First-principles data

When the gas-phase dissociative electron attachment e⁻ + Mg(OH)(OiPr) → Mg(OiPr)⁻ + OH is calculated with PBE0-D3(BJ)//ωB97X-D3(BJ) (remark: not checked against measurements), the thermodynamic threshold energy at 0 K is 3.16 eV.

We ran r2SCAN ΔSCF on HSE06 geometries on an Al atom (bonded to 4 O at 1.77 to 1.91 Å and 1 N at 1.99 Å; bonded to the added N; 5.1 Å into the amorphous Al2O3 from the interface) at an O vacancy with added N (charge -1; 5.3 Å into the amorphous Al2O3 from the interface) in a stack of a-Al2O3-coated a-In3GaZn2O8 (remark: atoms' shifts narrowly missed their lab check; one small model of the interface; the frozen core made Al's shifts 12% off in test molecules) and found that its EB − ⟨EB⟩ for Al 2p (average taken inside the amorphous Al2O3 without the defect) is -1.12 eV.

When the reaction O-H* + Hf(MeCp)2Me2 → O-Hf(MeCp)Me2* + MeCpH (Hf(MeCp)2Me2 = dimethylbis(methylcyclopentadienyl)hafnium) at a full inhibitor layer of aniline (bound by aniline + OH* → C6H6N* + H2O; 4.2 per nm²), less one molecule per cell, on amorphous HfO2 surface with an OH density of 6.7 nm⁻² (1.19 nm² supercell) is calculated with r2SCAN+rVV10 (remark: a surface atom is drawn up, over an unknown barrier; an unconfirmed saddle; one patch of a glass that a learned potential made), the TS bond length of the reacting H–C pair is 1.31 Å, the TS bond length of the reacting Hf–O pair is 2.22 Å, the TS bond length of the reacting O–H pair is 1.32 Å, the shortest of 5 reacting Hf–C distances in the TS geometry is 2.65 Å and the largest of 5 reacting Hf–C interatomic distances at the saddle point is 3.28 Å.

We ran HSE06-D3(BJ)//r2SCAN+rVV10 on the etch step (*N)2(*NH)SiF + ClF3(g) → (*N)2SiF2 + *NH(ClF2) (ClF3 breaking the Si-N back bond (to *NH)) on NH2/NH-terminated β-Si3N4(0001) (6.0 and 6.0 nm⁻², respectively) (1.50 nm² surface cell) (remark: not checked against measurements) and found that its reaction energy from the separated reactants to the product is 1.63 eV.

When the reaction Mo((CH3)3CN)2Cl2* + Al(CH3)3* → Mo((CH3)3CN)2Cl* + Al(CH3)3Cl* on Mo(110) is calculated with harmonic transition-state theory on r2SCAN+rVV10//rev-vdW-DF2 (remark: the same calculation in rev-vdW-DF2 missed its lab check on barriers; only an estimate, as no saddle converged), the 200 °C forward rate constant per site at unit coverages, log10(k/s⁻¹) is 2.8, the 300 °C forward rate constant per site at unit coverages, log10(k/s⁻¹) is 5.1 and the 400 °C forward rate constant per site at unit coverages, log10(k/s⁻¹) is 6.4.

We ran scalar-relativistic CCSD(T) on the fluorine–magnesium neutral-atom pair in isolation (lowest-energy state found, with respect to the isolated atoms) (remark: not checked against measurements; the basis may hold a barely bound electron too tightly) and found that its potential energy of interaction with the atoms 0.125 Å apart is 5766.8 eV.

We ran transition-state theory on HSE06-D3(BJ)//r2SCAN+rVV10 on the etch step (*O)3SiH + HCl(g) → (*O)3SiCl + H2(g) (HCl replacing H) on α-cristobalite SiO2(101) with 4.9 Si-H per nm² (1.63 nm² surface cell) (remark: r2SCAN+rVV10 missed its lab check on barriers) and found that its log₁₀[r(1 Torr, 25 °C)/s⁻¹] for reaction from the gas phase (r per free site) is -23.0, its log₁₀[r(1 Torr, 250 °C)/s⁻¹] for reaction from the gas phase (r per free site) is -12.0, its log₁₀[r(1 Torr, 600 °C)/s⁻¹] for reaction from the gas phase (r per free site) is -6.0, its log10 of the rate constant in s⁻¹ for reaction from the adsorbed state at 25 °C is -17.6 and its log10 of the rate constant in s⁻¹ for reaction from the adsorbed state at 250 °C is -5.0.

When perovskite BaTiO3 (1 V_Ba + 2 H_i, 8-f.u. supercell) (stress-free P1 cell, most stable ordering found, pseudocubic frame with a ≤ b ≤ c) is calculated with LDA (remark: not checked against measurements; the cell is polar, so this may be a frozen ferroelectric's response; includes local shifts around the defects), the ionic polarization calculated from formal charges is 15.1 μC/cm².

We ran scalar-relativistic r2SCAN on the He + He system (two neutral atoms in free space) (for the lowest-energy unrestricted determinant found) and found that its number of unpaired electrons (nα − nβ) at r = 0.5 Å is 0.00, its number of unpaired electrons (nα − nβ) at r = 0.6 Å is 0.00, its number of unpaired electrons (nα − nβ) at r = 0.7 Å is 0.00, its number of unpaired electrons (nα − nβ) at r = 0.8 Å is 0.00, its number of unpaired electrons (nα − nβ) at r = 0.9 Å is 0.00 and its number of unpaired electrons (nα − nβ) at r = 1 Å is 0.00.

When O interstitial in low-density amorphous InGaZnO4 (5.53 g/cm³) (at a site where it rests at charge 0 as a peroxide ion, with O bonded to Ga at 1.86 Å, and O bonded to Zn at 2.12 Å, Zn at 2.14 Å, In at 2.22 Å) is calculated with HISS (remark: a learned potential made the glass; not checked against measurements, and a related check on crystals missed; a single hole may be bound too weakly; one site in one model), the transition level ε(0/-) measured down from the CBM is 0.18 eV, the transition level ε(-/2-) measured down from the CBM is 1.84 eV, the transition level ε(0/-) measured from the VBM is 3.38 eV and the transition level ε(-/2-) measured from the VBM is 1.72 eV.

We ran r2SCAN+rVV10 on the etch step (*Si)GeBr3 + Br(g) → *Si• + GeBr4(g) (Br• breaking the last Ge-Si back bond, from the Ge side) on Si(111) with one H on each top Si atom (1.15 nm² surface cell) (remark: the saddle covers only a later part of the step) and found that its Ge-Br separation at the saddle point (bond formed in the reaction) is 2.35 Å, its interatomic Ge-Si distance in the activated complex (bond cleaved by the reaction) is 2.85 Å and its lower bound on the imaginary frequency of the transition state is 163 cm^-1.

We ran rev-vdW-DF2//r2SCAN+rVV10 on the reaction Al(hfac)2* + Hhfac(g) → Al(hfac)3* + H* (on O) at a top Al atom (originally bonded to 3 O) on bare alpha-Al2O3(0001) (1.37 nm² surface cell) (remark: not checked against measurements; a state may be metastable; crowded by its periodic images) and found that its reaction energy of the ligand's uptake is -2.22 eV.

We ran CCSD(T)//ωB97X-D3(BJ) on the gas-phase dissociative ionization e⁻ + YMe3 → YMe2⁺ + CH3 + 2 e⁻ (remark: not checked against measurements) and found that its thermodynamic threshold energy at 0 K is 8.60 eV.

We ran ωB97M-V/C-PCM//B3LYP-D4 on the hydrolysis of the Si–O bond of Si(OH)F2-OH in aqueous solution (model with 3 extra explicit waters, reacting associatively in pure water) (remark: this method missed its lab check; the change with temperature is unreliable; a lower path may exist) and found that its log10 of the pseudo-first-order Eyring rate constant per bond in s⁻¹ at 80 °C in pure water is 0.4 and its log10 of the pseudo-first-order Eyring rate constant per bond in s⁻¹ at 160 °C in pure water is 1.1.

We ran LAK on r2SCAN geometries on 3C-SiC (F-43m) with N on 3.12% of the C sites (1.5×10²¹ cm⁻³) (periodic array of neutral dopants, at the undoped r2SCAN lattice, no spin-orbit coupling) (remark: not checked against measurements) and found that its carrier group velocity at the Fermi surface divided by that of the pristine host band, corrected for the array's zone folding is 1, its unfolded spectral weight at the Fermi level is 94 %, its N contribution to the band at the Fermi level is 2.3 % and its band weight on replaced host atom (undoped, at FS) is 0.8 %.

When the reaction Cl* + H* → HCl(g) (recombinative desorption) at neighbouring atoms of two dimers in one row (Si-Cl and Si-H) on otherwise clean Si0.75Ge0.25(001)-(2×1) coherently strained to Si (−1.0% strain) (2.36 nm² surface cell) is calculated with r2SCAN+rVV10 (remark: this method missed its lab check on barriers; one random arrangement of the alloy; the saddle may be that of another motion), the ΔE‡ is 2.31 eV, the Ea,rev (from adsorbed products) is 0.07 eV and the overall barrier height, largest energy difference between any state and a later, higher one, counting desorption is 2.65 eV.

When CH3CH2OH* → CH3CH2O* + H* on W(110) is calculated with harmonic transition-state theory on r2SCAN+rVV10//rev-vdW-DF2 (remark: the same calculation in rev-vdW-DF2 missed its lab check on barriers), the log10 of the rate constant of the forward reaction in s⁻¹ at 200 °C is 11.0, the log10 of the rate constant of the forward reaction in s⁻¹ at 300 °C is 11.3, the log10 of the rate constant of the forward reaction in s⁻¹ at 400 °C is 11.5, the log10 of the reverse rate constant in s⁻¹ at 300 °C, per site at unit coverages is -3.9 and the log10 of the fraction of gas-phase collisions with the surface that lead to reaction at 300 °C is 0.0.

When gaseous Ru(allyl)2(CO) (name: bis(allyl)(carbonyl)ruthenium) is calculated with binary-encounter-Bethe (BEB) theory on Hartree-Fock orbitals with an ωB97M-V threshold (remark: not checked against measurements; Hartree-Fock's electronic state may differ from DFT's), the rate coefficient for ionization by electron impact (Maxwell–Boltzmann distribution, k_BT_e = 2 eV) is 8.2e-16 m³/s, the rate coefficient for ionization by electron impact (Maxwell–Boltzmann distribution, k_BT_e = 3 eV) is 5.3e-15 m³/s, the rate coefficient for ionization by electron impact (Maxwell–Boltzmann distribution, k_BT_e = 5 eV) is 3e-14 m³/s and the rate coefficient for ionization by electron impact (Maxwell–Boltzmann distribution, k_BT_e = 10 eV) is 1.5e-13 m³/s.

We ran HISS on a peroxide O-O bond arising from self-trapping of holes (net charge +2) in amorphous In-Ga-Zn-O with [In]:[Ga]:[Zn] = 5:1:6 (on atoms within a few Å of an O site at the top of the valence band, originally bonded to Zn at 1.96 Å, Zn at 1.98 Å, Zn at 2.00 Å, In at 2.15 Å, Fermi level at the conduction band minimum, against the perfect film) (remark: a learned potential made the glass; not checked against measurements, and a related check on crystals missed; one site in one model) and found that its ΔEf (charge +2) is 3.70 eV.

When a layer of adsorbed COD on the Rh(111) slab (1.57 nm² cell, cod: 1,5-cyclooctadiene) is calculated with RPBE//rev-vdW-DF2 (remark: not checked against measurements), the ΔE_ads per adsorbate (mean, 0.6 nm^-2, negative = exothermic) is -0.03 eV, the ΔE_ads per adsorbate (mean, 1.3 nm^-2, negative = exothermic) is 0.13 eV, the ΔE_ads per adsorbate (mean, 1.9 nm^-2, negative = exothermic) is 0.24 eV, the ΔE_ads per adsorbate (mean, 2.5 nm^-2, negative = exothermic) is 0.29 eV and the ΔE_ads per adsorbate (mean, 3.2 nm^-2, negative = exothermic) is 0.26 eV.

We ran ωB97M-V without VV10//ωB97X-D3(BJ) on gaseous Hf(NMe2)2(NEtMe) (name: bis(dimethylamido)(ethylmethylamido)hafnium) (remark: not checked against measurements) and found that its isotropic static electronic polarizability is 26.1 Å3.

When rutile-structured TiO2 with Ti-site Sn substitution (1 in 8 f.u.) ((101) film coherently strained to IrO2, space group P-1, ideal rutile axes) is calculated with LDA (remark: the same calculation in r2SCAN+rVV10 missed its lab check; for one orientation of the dopants; r2SCAN+rVV10 missed a lab check of how strain shifts anatase's soft mode; undoped rutile TiO2 comes out much too soft), the frequency of the a-polarised soft phonon is 45 cm^-1, the soft-mode frequency (E ∥ b) is 45 cm^-1, the soft phonon frequency for polarization along c is 98 cm^-1, the fraction of the a-axis ionic permittivity due to the soft mode is 0.66, the relative weight of the soft mode in the phonon part of the permittivity (E ∥ b) is 0.50 and the soft-mode dielectric strength normalised to the sum over all polar phonons (E ∥ c) is 0.44.

When the aqueous cleavage of the Sn-O bond of Sn(CH3)(OH)2-OSn(OH)2CH3 (a cluster model of a tin-oxo resist) by two HF (3 further explicit waters, etchant at 1 mol/L, its parts already together, a path on which the metal first binds the new group) is calculated with r2SCAN-D4/SMD//B3LYP-D4 (remark: this method missed its lab check; no saddle was found, so a constrained structure stands in for it; includes the metal's uptake of water; the metal may hold too few waters; forms with a further bridge, which can be much lower, were left out), the free energy of the Sn–F bond-forming transition state TS3 relative to the isolated reactants at 25 °C is -28.9 kJ mol⁻¹.

When Pca2₁ HfO2 with 3.12% Ca on cation sites, compensated by vacancies on 1.56% of O sites ((001)-oriented film, ε = +2% (biaxial), one Hf31CaO63 special quasirandom structure, monodomain, x1 along the long cell axis, x3 along P referenced to fluorite) is calculated with LDA (remark: not checked against measurements), the elastic constant C44 is 87 GPa, the elastic constant C55 is 79 GPa and the elastic constant C66 is 112 GPa.